First-principles data

r2SCAN molecular dynamics run on aminated monoclinic HfO2(001), with 3.8 bridging NH2 and 3.8 bridging OH per nm², recoil ejection of OH from the surface, OH launched as a whole with 8.422 eV along the outward normal, its O having 2 bonds to surface Hf and lying 1.69 Å below the outermost atom, 1.06 nm² surface cell, T = 0 K, single trajectory finished: force pulling the OH back (at 5.57 fs) = 2.41 eV/Å, force pulling the OH back (at 11.5 fs) = 3.00 eV/Å, force pulling the OH back (at 18.05 fs) = 2.43 eV/Å, force pulling the OH back (at 24.18 fs) = 1.92 eV/Å, force pulling the OH back (at 32.19 fs) = 1.59 eV/Å, force pulling the OH back (at 41.8 fs) = 1.15 eV/Å